First-principles data

MeOH adsorbed on Ge(110), with one H on each top Ge atom (molecular adsorption, coverage 0.74 nm⁻²) was studied in HSE06-D3//r2SCAN+rVV10 (remark: not checked against measurements), where its adsorption energy, negative when adsorption is favourable equals -0.22 eV.

CH3 adsorbed on Si-terminated C54-TiSi2(111) precovered with 3.9 (Cp) per nm² (simulation cell of 1.82 nm² in the surface plane) was studied in RPBE//rev-vdW-DF2 (remark: the same calculation in rev-vdW-DF2 missed its lab check on clean surfaces; the layer has a lower arrangement that the search missed), where its surface binding energy of the adsorbate, Eb (negative if bound) equals -1.40 eV.

Within rev-vdW-DF2//r2SCAN+rVV10, SiH2I2 adsorbed on the hydroxylated bixbyite In2O3 (111) surface (3.4 bridging OH nm⁻²) (molecular adsorption, coverage 0.56 nm⁻²) (remark: not checked against measurements; at best metastable, as a reacted form is lower in r2SCAN+rVV10) is found to have an adsorption energy, negative when adsorption is favourable of -1.10 eV.

Within r2SCAN+rVV10//rev-vdW-DF2, SiH3CH3 adsorbed on Si-terminated hexagonal MoSi2(10-11) (remark: the same calculation in rev-vdW-DF2 missed its lab check) is found to have a surface binding energy of the adsorbate, Eb (negative if bound) of -0.32 eV and a formation energy (gas-phase references: CH4, SiH4, H2) of -0.06 eV.

NO adsorbed on Rh(111) precovered with 1.9 (EtCp) per nm² (1.57 nm² cell) was studied in RPBE//rev-vdW-DF2 (remark: the same calculation in rev-vdW-DF2 missed its lab check on clean surfaces), where its surface binding energy of the adsorbate, Eb (negative if bound) equals -2.00 eV.

Within RPBE//rev-vdW-DF2, atomic chlorine on the Si-terminated (011) surface of IrSi (lattice axes b < a < c), precovered with 5.1 OH per nm² (simulation cell of 1.57 nm² in the surface plane) (remark: the same calculation in rev-vdW-DF2 missed its lab check on clean surfaces) is found to have a surface binding energy of the adsorbate, Eb (negative if bound) of -2.15 eV and an adsorption energy difference from the bare surface (positive if weaker) of 1.15 eV.

RuCl2(CO)3 adsorbed on Ru(0001) with an Cl precoverage of 3.9 nm⁻² (simulation cell of 1.02 nm² in the surface plane) was studied in optB88-vdW//rev-vdW-DF2 (remark: the same calculation in rev-vdW-DF2 missed its lab check on clean surfaces; the layer rearranges into a higher form than its reference, and a lower one may exist), where its surface binding energy of the adsorbate, Eb (negative if bound) equals -4.01 eV.

HCl adsorbed on Al/Co-terminated CoAl(110) precovered with 6.6 H per nm² (0.91 nm² cell) was studied in RPBE//rev-vdW-DF2 (remark: the same calculation in rev-vdW-DF2 missed its lab check on clean surfaces), where its surface binding energy of the adsorbate, Eb (negative if bound) equals -0.03 eV and its adsorption energy difference from the bare surface (positive if weaker) equals -0.02 eV.